Simulation summary

PBEsol ΔSCF on r²SCAN+rVV10 geometries gives a surface Ru atom (bonded to 9 Ru, and to S of the adsorbate; level with the adsorbate-free surface's top heavy atom; one of 2 alike) beside the adsorbed product of the step EtSH → SEt* + H* (EtSH dissociates at a bond to H) on bare Ru(0001) (coverage 0.99 per nm²) (remark: its lab check passed, but had no case like this; the product may have lower forms) a Ru 3d5/2 binding energy (referenced to the Fermi level, calibrated to one measured line) of 279.73 eV and a Ru 3d5/2 chemical shift referenced to the substrate's own Ru 3d5/2 line of -0.26 eV.